Simulation summary

r²SCAN predicts that LiMg$_3$O$_{11}$P$_3$ (#62) has a B/G of 1.65, a longitudinal acoustic velocity of 7.58 km/s, a shear sound velocity of 4.39 km/s, a Debye velocity of 4.87 km/s, a T$_D$ of 652 K and a κ$_{min}$ of 1.8 W/mK.
r²SCAN predicts that Co$_2$CrMn (#139) has a magnetic moment of 0.0 μB/atom.